DFT results

According to TPSS, AlNbO4 [Pnc2] has a hole mass (harmonic mean over directions) of 2.021 m_e. According to GGA-PBEsol, Au2AsPO8 [C2] has a hole mass (harmonic mean over directions) of 2.260 m_e, a shear modulus (Hill average) of 14.77 GPa, a Young's modulus (Hill average) of 37.60 GPa, a highest zone-centre vibration of the computed cell of 1011 cm⁻¹, an energy of mixing from AuPO4 and AuAsO4 in the C2/c structure of 4.190 meV/atom and a Poisson's ratio (Hill average) of 0.273. According to r²SCAN+rVV10+SOC, MgSnZn2Te4 [I-4] has a hole mass (harmonic mean over directions) of 0.557 m_e. At the r²SCAN level, Ca3MgSe4 [Imm2] shows a hole mass (harmonic mean over directions) of 0.439 m_e and a highest zone-centre vibration of the computed cell of 263.5 cm⁻¹. At the GGA-PBEsol level, Mg2Pb4TeSSe4 [C2/m] shows a hole mass (harmonic mean over directions) of 0.198 m_e. According to r²SCAN+D3(BJ), NaInAs2O7 [C2] (remark: doubtful) has a hole mass (harmonic mean over directions) of 3.232 m_e. According to r²SCAN+D3(BJ)-ATM, CuIn4AlSe8 [P-42m] (remark: doubtful) has a hole mass (harmonic mean over directions) of 1.577 m_e. At the r²SCAN level, RbY2CsS4 [P-6m2] shows a hole mass (harmonic mean over directions) of 0.820 m_e. According to r²SCAN, Ge3Si11 [R3m] has a hole mass (harmonic mean over directions) of 0.193 m_e. At the mBEEF level, PbFCl-type LaSeF [P4/nmm] shows a hole mass (harmonic mean over directions) of 0.543 m_e. At the r²SCAN level, Sn2Ge2STeSe2 [Pm] shows a hole mass (harmonic mean over directions) of 1.376 m_e. According to r²SCAN+D3(BJ)-ATM, Ba2ZnO3 [Pnma] (remark: doubtful) has a hole mass (harmonic mean over directions) of 1.530 m_e. According to GGA-PBEsol, MgPb2SnTe4 [C2/m] has a hole mass (harmonic mean over directions) of 0.139 m_e, a shear modulus (Hill average) of 24.63 GPa, a Young's modulus (Hill average) of 62.74 GPa, a Poisson's ratio (Hill average) of 0.273 and a longitudinal speed of sound in a polycrystal of 3.322 km/s. According to optB88-vdW, InGa2Al2As5 [I-4m2] has a hole mass (harmonic mean over directions) of 0.107 m_e. At the optB88-vdW level, Li2In2STe3 [C2] shows a hole mass (harmonic mean over directions) of 0.366 m_e. According to GGA-PBEsol, Sc5Al3N8 [R-3m] has a hole mass (harmonic mean over directions) of 0.449 m_e, a shear modulus (Hill average) of 157.8 GPa, a Young's modulus (Hill average) of 384.4 GPa, an elastic constant C11 of 456.6 GPa and an elastic constant C12 of 125.7 GPa.